crystal & system & theory & remark & reaction enthalpy at 298 K [kJ/mol] \\
\hline
the gas-phase reaction Ru(hfac)2(CO)2 → Ru(hfac)2(CO) + CO & hfac: hexafluoroacetylacetonate & optB88-vdW//PBE0-D3(BJ) & the same calculation in ωB97M-V missed its lab check & 195.2 \\
the gas-phase reaction Sn(OiPr)2 → Sn(OH)(OiPr) + propene & - & CCSD(T)//PBE0-D3(BJ) & not checked against measurements & 58.2 \\